Task: estimate the ωB97M-V with measured sublimation enthalpies and rev-vdW-DF2's formation energy of the solid result for the reaction TiI4(g) + Si3H8(g) → TiSi2(s) + SiI4(g) + 4 H2(g) (remark: this method missed its lab check).
Answer: reaction enthalpy at 298 K -1.75 eV

Task: estimate the harmonic transition-state theory on r2SCAN+rVV10//rev-vdW-DF2 result for the reaction HCOOH* → HCOO* + H* on Ru(0001) precovered with 1.3 hfac per nm² (1.59 nm² cell, hfac: hexafluoroacetylacetonate) (remark: the same calculation in rev-vdW-DF2 missed its lab check on clean surfaces' barriers; an adsorbed state may be short-lived).
Answer: log10 of the rate constant of the forward reaction in s⁻¹ at 200 °C 9.2, log10 of the rate constant of the forward reaction in s⁻¹ at 300 °C 9.9 and log10 of the rate constant of the forward reaction in s⁻¹ at 400 °C 10.4

Q: What does HSE06 give for O_i near the a-Al₂O₃/a-SiO₂ interface (0.7 Å into the amorphous SiO2 from interface 2, bonded to 1 Al + 1 Si at charge +1, bonded to 1 Al + 1 Si at charge -2) (remark: one site in one model; the defect moves or rebonds away from this site; its depth differs with its charge; this method missed its lab check)?
A: The (0/-1) charge transition level above the VBM of amorphous Al₂O₃ is 1.86 eV, the trap depth below the conduction band of amorphous Al₂O₃, 0/-1 transition is 3.58 eV, the (0/-1) charge transition level above the VBM of amorphous SiO₂ is 2.34 eV, the trap depth below the conduction band of amorphous SiO₂, 0/-1 transition is 5.13 eV, the (-1/-2) charge transition level above the VBM of amorphous Al₂O₃ is 2.12 eV and the trap depth below the conduction band of amorphous Al₂O₃, -1/-2 transition is 3.31 eV.

Q: What does r2SCAN on r2SCAN+rVV10 geometries give for a surface Si atom (bonded to F and 3 O, and to N of the adsorbate; 1.2 Å below the adsorbate-free surface's top heavy atom) beside intact adsorbed Sn(NMe2)4 on α-cristobalite SiO2(101) with 4.9 F per nm² (coverage 0.61 per nm²)?
A: The Q_Bader of Si (ground state) is 3.23 e and the Bader charge of Si with the core hole (hole charge included) is 3.37 e.

Task: estimate the HSE06-D3//r2SCAN+rVV10 result for ZnEt2 adsorbed on bare Ge(111), with adatoms and rest atoms (2×2) (coverage 0.60 per nm², intact) (remark: the same calculation in r2SCAN+rVV10 missed its lab check; at best metastable, as a reacted form is lower in r2SCAN+rVV10).
Answer: ΔE_ads (negative means binding) -0.77 eV

Q: What does r2SCAN on r2SCAN+rVV10 geometries give for a freestanding (001)-oriented ZrO₂ thin film 6 cation layers thick, cut from the ferroelectric orthorhombic Pca2_1 phase (polar axis c, 1×2 cell, with 2 × (OH⁻ added on the positive face and H⁺ added on the negative face), doped with 2 Ga for Zr and 1 O vacancy per 53 Å² cell, dopants in the middle layers) (remark: not checked against measurements; the doped film is only metastable; includes a rearrangement of a face)?
A: The doping energy per Ga atom, β-Ga₂O₃ source and m-ZrO₂ sink is 0.715 eV per Ga.

Task: estimate the PBEsol on r2SCAN+rVV10 geometries result for a freestanding anatase-phase (I41/amd) TiO₂ nanosheet with (101) faces and 6 cation layers (2×1 cell, bare, doped with 1 Hf for Ti per 39 Å² cell, dopants in the outermost cation layer) (remark: not checked against measurements).
Answer: solution energy (taking up monoclinic HfO2 and giving off rutile TiO2) 0.462 eV per Hf and change in vacuum-level offset upon doping (face nearer the dopants minus far face) 0.15 eV

Q: What does transition-state theory on RPBE give for a single Ta adatom at an A step (with a square microfacet) of Ni(111) (remark: the same calculation in r2SCAN+rVV10 missed its lab check on barriers; the adatom is metastable, as it's lower once it enters or rearranges the surface; only a scale, as the barrier is under 3 kT)?
A: The intralayer hop rate per path on the terrace, 100 °C is 1.5e+11 s⁻¹, the intralayer hop rate per path on the terrace, 250 °C is 3.4e+11 s⁻¹ and the intralayer hop rate per path on the terrace, 400 °C is 5.2e+11 s⁻¹.

Task: estimate the HSE06 result for Ir on Cd's site in zinc-blende CdTe (F-43m) (remark: a charge may not be stable).
Answer: maximum stable charge state 2 e

Task: estimate the HSE06 result for the (Ca_Al + Hᵢ) complex in AlN (net spin 1 μB at charge -1 and 0 μB at charge -2) (remark: one charge is never the lowest (negative U); the pair isn't bound at some charges; such values missed their lab check).
Answer: E_rel (q = -1, from the q = -2 geometry) 1.12 eV, SHR in charge state -1, from the geometry of charge state -2 18, effective phonon energy at charge -1, -1/-2 configuration coordinate 56 meV, E_rel (q = -2, from the q = -1 geometry) 1.37 eV, SHR in charge state -2, from the geometry of charge state -1 20 and effective phonon energy at charge -2, -1/-2 configuration coordinate 65 meV

Q: What does LDA on r2SCAN+rVV10 geometries give for an unsupported 5-cation-layer Hf₀.₅Zr₀.₅O₂ (111) slab cleaved from the monoclinic P21/c phase (Hf and Zr in alternate planes, with 1 × (3 O replaced by 2 N) on each face per 49 Å² cell) (remark: not checked against measurements)?
A: The magnitude of the vacuum-level step across the film is 0.04 eV.

Q: What does PBEsol give for anatase TiO₂ co-doped with 1 Bi substituting for Ti and 1 interstitial H per 16 formula units (lowest arrangement found, stress-free, space group Pm) (remark: not checked against measurements)?
A: The theoretical band-gap energy is 1.3 eV.

Task: estimate the DD-PBE0 on HSE06 geometries result for Ir on Si's site in 3C-SiC (F-43m) (3C polytype, charge 0, spin 1/2, about Cs symmetry, nucleus: C with 4 Si at 1.88 to 1.89 Å, 4.77 Å from the atom with the most spin, mean of 2 alike, the 2nd highest in isotropic coupling's size of 4 such) (remark: probably depends on the cell's size).
Answer: isotropic ¹³C hyperfine coupling constant 14.0 MHz, dipolar ¹³C hyperfine coupling constant T (A∥ = a_iso + 2T) 0.79 MHz and site spin magnetisation (Voronoi-cell integration) 0.009 electrons

Task: estimate the r2SCAN on HSE06 geometries result for the (Sr_Hf + V_O) complex in baddeleyite-type HfO₂ (charge -1, spin 1/2, on the O site with 3 Hf at a mean 2.08 Å, about C1 symmetry, nucleus: O with 3 Hf at 2.05 to 2.16 Å, 3.72 Å from the atom with the most spin) (remark: in a test radical the isotropic part was over 25% off the all-electron value).
Answer: ¹⁷O A_iso -11.6 MHz and A_dip(¹⁷O) (A∥ = A_iso + 2A_dip) -1.92 MHz

Q: What does DD-PBE0 on HSE06 geometries give for Ruᵢ in alpha-Al₂O₃ (charge +3, spin 1/2, about C1 symmetry, nucleus: Al with 6 O at 1.85 to 1.99 Å, 3.37 Å from the atom with the most spin, the lower in isotropic coupling's size of 2 such) (remark: the isotropic part lacks core polarization)?
A: The ²⁷Al isotropic hyperfine coupling constant is 7.66 MHz and the b(²⁷Al) = (A∥ − A_iso)/2 is 1.20 MHz.

Q: What does r2SCAN give for La/H co-substituted polar orthorhombic HfO₂, La at 3.12% of the cation sublattice and H at 1.56% of the anion sublattice (stress-free, one quasi-random Hf31LaO63H cell) (remark: not checked against measurements)?
A: The theoretical band-gap energy (counting any defect levels) is 4.8 eV.

Q: What does r2SCAN give for the metal atom (of those within 4 Å) whose 1s level changes most at an O vacancy (charge +2) in a-In–Ga–Zn–O with cation ratio In:Ga:Zn = 3:2:1 (remark: such values missed their lab check; a learned potential made the glass; most sites include a lasting rearrangement of the glass)?
A: The mean abs(C_Q) of ⁶⁷Zn for 9 sites with Zn as that atom is 39.6 MHz, the smallest absolute ⁶⁷Zn quadrupole coupling constant C_Q among 9 sites occupied by Zn is 19.3 MHz, the max abs(C_Q) of ⁶⁷Zn over 9 sites where the atom is Zn is 49.5 MHz, the site-to-site variation in the absolute ⁶⁷Zn quadrupole coupling constant C_Q (1σ, 9 zinc sites) is 11.7 MHz, the mean magnitude of the nuclear quadrupole coupling constant C_Q of ⁶⁷Zn over the 4 sites bonded to 3 O is 47.7 MHz and the mean magnitude of the nuclear quadrupole coupling constant C_Q of ⁶⁷Zn over the 4 sites bonded to 4 O is 36.6 MHz.

Q: What does r2SCAN with a full core hole give for an O atom (neighbours Ga at 1.82 Å (which has 4 O), Zn at 1.88 Å (4 O), Zn at 1.96 Å (4 O)) in a-In–Ga–Zn–O with cation ratio In:Ga:Zn = 1:1:4 (defect-free, quenched sample 6, 1 eV broadening, energy scale calibrated to ZnO's measured peak) (remark: not checked against measurements; a learned potential made the glass)?
A: The O K-edge σ_abs at peak 1 of 2 is 0.73 Mb and the σ_abs at O K-edge peak 2 of 2 is 1.25 Mb.

Task: estimate the HSE06-D3//r2SCAN+rVV10 result for CO on Si(111) whose top Si atoms each carry one OH (coverage 0.87 per nm², intact) (remark: not checked against measurements; an idealized termination).
Answer: ΔE_ads (negative means binding) -0.25 eV

Q: What does PBEsol on HSE06 geometries give for the (Al_Sn + N_O) complex in rutile O₂Sn (charge -1, spin 1/2, about C2v symmetry, nucleus: O with 3 Sn at 2.04 to 2.09 Å, 2.74 Å from the atom with the most spin)?
A: The ¹⁷O A_iso is 7.64 MHz, the A_dip(¹⁷O) (A∥ = A_iso + 2A_dip) is -1.65 MHz, the ¹⁷O CQ is 6.02 MHz and the site spin magnetisation (Voronoi-cell integration) is 0.002 electrons.

Task: estimate the rev-vdW-DF2//r2SCAN+rVV10 result for the ligand transfer F* + AlCl(CH3)2 → CH3* + AlFCl(CH3), which hands CH3 to a top Hf atom (originally bonded to 6 F; already with 2 CH3 in place of as many F) on (100) facet of HfF₄ (1.52 nm² cell) (remark: not checked against measurements; other bonds change too).
Answer: reaction energy with products still adsorbed, relative to the separated reactants -0.31 eV

Q: What does PBEsol on HSE06 geometries give for the (Li_Ga + O_N) complex in GaN (charge +1, spin 1, about C1 symmetry, nucleus: N with 3 Ga at 1.95 Å and 1 Li at 2.31 Å, with the most spin, mean of 2 alike)?
A: The ¹⁴N isotropic hyperfine coupling constant is 6.70 MHz, the ¹⁴N anisotropic hyperfine constant b (A∥ = a + 2b) is 9.97 MHz, the ¹⁴N nuclear quadrupole coupling constant is 1.42 MHz and the site spin magnetisation (Voronoi-cell integration) is 0.461 electrons.

Q: What does r2SCAN+rVV10 give for a single Ti atom adsorbed on Au(111) at a biaxial strain of −3% (remark: this method missed its lab check on metal adatoms; the adatom is metastable, as it's lower once it enters or rearranges the surface)?
A: The adsorption energy relative to the free atom (negative = bound) is -3.781 eV.

Task: estimate the PBEsol on rescaled r2SCAN geometries result for cleavage along a (001) plane doped with Ni at Mo sites in MoSi₂ (No. 139) (C11b structure, 2.44 Ni per nm² or 1 per 4 primitive cells of the plane, neutral cell, cut between atomic planes 1.33 Å apart, with Si outermost on both sides) (remark: not checked against measurements).
Answer: change in the work of rigid separation from the pure host value, per nickel atom -1.61 eV, rigid-block cohesive strength estimated at the separation of maximum traction in r2SCAN 32.2 GPa and relative change in peak traction compared with the pure crystal, estimated at the r2SCAN peak opening -10.3 %